First-principles data

## diamond cubic Si, B at a substitutional site adjacent to F at an interstitial site, charge 0, C1 but nearly Cs symmetry, local vibrational mode: the 3rd highest of 4
HSE06 at r²SCAN's lattice results
harmonic frequency calculated in the 64-atom host supercell with one k-point: 619 1/cm

## SiO₂(101) (α-cristobalite, 4.9 single silanols/nm²), band of the torsion of OH bonded to Si (2 modes per cell) at the reacting site after the step O-H* + Hf(OMe)4 → O-Hf(OMe)3* + MeOH, 1.6 nm² per periodic cell
rev-vdW-DF2 results
remark: such values missed their lab check in r2SCAN+rVV10; the product may have lower forms
ω_harm (intensity-weighted mean): 778 1/cm